[DFT-r2SCAN] am-InGaZnO4, O atom (bonded to 1 In and 2 Ga; 3.26 Å from the defect) at an O vacancy holding one H (charge +1; as H on metal; the missing O was bonded to 2 In and 2 Zn; nearest metals Zn at 1.9 Å, In at 2.0 Å, In at 2.4 Å, Zn at 2.5 Å and Zn at 3.8 Å) (remark: such values missed their lab check; a learned potential made the glass): NQCC C_Q for ¹⁷O = 4.75 MHz, electric-field-gradient (EFG) asymmetry η = 0.34